Simulation summary

crystal	symmetry	system	functional	result
monoclinic LiBiBr4	No. 12	-	r2SCAN+D4	enthalpy of formation -1.11 eV per atom
triclinic MgPt7(SO4)8	No. 2	-	r2SCAN	K_0 26 GPa
cubic Ti3Cd3O	No. 227	-	r2SCAN	K_0 109 GPa
tetragonal FeCo3Al2(103) surface	No. 123	-	RPBE	workfunction 4.65 eV
double perovskite Ba2ZnMoO6	-	-	HSE06	computed direct gap E_g^dir 3.69 eV; computed band gap with SOC 3.60 eV
orthorhombic ScNi6Zn6(110) surface	No. 71	non-spin-polarized	r2SCAN	surface energy 1.68 J m-2
zeta-V4C3(10-17) surface	-	-	r2SCAN	workfunction 4.36 eV
trigonal Sr4Ta2O9	No. 165	-	r2SCAN	shear modulus 42 GPa; Young's modulus 112 GPa
rhombohedral Li6Si(0001) surface	No. 166	-	r2SCAN	surface energy 0.61 J m-2
orthorhombic AcNi2Ge	No. 62	-	r2SCAN	K_0 100 GPa
tetragonal Cu3SiSe4	No. 121	-	r2SCAN+rVV10	{001} Wulff area fraction 8.8 %
tetragonal ZrTi2Ge	No. 86	-	r2SCAN+rVV10	volume per atom 18.4 Å³/atom